First-principles data

Within r2SCAN, RbBeVSe3 [Cmcm] is found to have an E(VB) − E(VB−1) in the spin channel of the valence-band maximum of 0.00 eV.